Simulation summary

crystal, case, method, remark, E_FS − E_IS [eV]
regular gallium-oxygen bond near the interface of amorphous HfO2 on amorphous InGaZnO4, "1.4 Å into the amorphous InGaZnO4 from interface 2, total charge 0, reaction: among the atoms of Ga-O + H2, a step that breaks Ga-O and H-H and forms Ga-O, In-H, Zn-O and O-H", HSE06, one path at one site in one model; not checked against measurements, -0.18
an N dangling bond (backed by three Ga) near the interface of SiO2 on the polar faces of GaN, "0.8 Å into the GaN from interface 2, the N face, (000-1), of GaN against SiO2, total charge 0, reaction: N• + H2 → N-H + H", HISS, one path at one site in one model; not checked against measurements, -0.49
Si dangling bond with three O back bonds near the interface of SiO2 on 4H-SiC{0001} polar faces, "4.6 Å into the amorphous SiO2 from interface 1, the Si face, (0001), of 4H-SiC against SiO2, total charge 0, reaction: Si-Cl + H2O → Si-OH + HCl", r2SCAN+rVV10, one path at one site in one model; an end point may not be fully relaxed; the path dips below its end; the products have a lower arrangement; not checked against measurements, 0.06
•N≡Ga2Al center near the Si3N4 interface with polar Al0.25Ga0.75N surfaces, "1.0 Å into the Al0.25Ga0.75N from interface 2, the N face, (000-1), of Al0.25Ga0.75N against Si3N4, total charge +1, reaction: N-H + H on an anion → bare N + H2", HISS, "one path at one site in one model; the bonds that change differ from those named; the end was held apart, and is no minimum; the H2 is bound to the site; the path dips below its start; a lower spin state wasn't relaxed; not checked against measurements", 5.09
ordinary near-interface As–As bond in Al2O3/In0.5Ga0.5As(001) (As-terminated substrate), "1.2 Å into the In0.5Ga0.5As from interface 1, the upper As-terminated (001) face of In0.5Ga0.5As against Al2O3, total charge 0, reaction: among the atoms of As-As + HF, a step that breaks As-As, Al-O and F-H and forms As-As, As-H, Al-F and Al-F", r2SCAN, one path at one site in one model; an end point may not be fully relaxed; the path dips below its start; not checked against measurements, -1.54
"V_O near the a-SiO2/a-InGaZnO4 interface, model 2", "0.5 Å into the amorphous InGaZnO4 from interface 2, total charge +2, reaction: H in the O vacancy + H on a nearby anion → the vacancy + H2", r2SCAN, one path at one site in one model; an end point may not be fully relaxed; not checked against measurements, -0.13
"unsaturated bond on a Si atom bonded to three O atoms, close to the interface of SiO2 on Si0.75Ge0.25(001) strained to match Si", "3.6 Å into the amorphous SiO2 from interface 2, total charge 0, reaction: Si-H + H2O → Si-OH + H2", HSE06, one path at one site in one model; an end point may not be fully relaxed; the path dips below its start; the products have a lower arrangement; not checked against measurements, -0.38
silicon dangling bond back-bonded to three nitrogen atoms near the interface of Si3N4 on polar GaN faces, "5.1 Å into the amorphous Si3N4 from interface 2, the N face, (000-1), of GaN against Si3N4, total charge 0, reaction: Si• + HF → Si-F + H", HSE06, "one path at one site in one model; the start was held apart, and is no minimum; the path dips below its start; not checked against measurements", -0.21